vanadium and nitrogen co-doped monoclinic HfO₂ (P21/c) with cation-site and anion-site dopant fractions of 12.5% and 6.25% respectively, stress-free, Hf₂₈V₄O₆₀N₄ SQS supercell, one configuration; r²SCAN+rVV10; effective coordination number of V: 3.5; mean bond length of V: 1.800 Å; effective coordination number of Hf: 6.6; mean bond length of Hf: 2.121 Å; effective coordination number of O: 3.3; mean bond length of O: 2.103 Å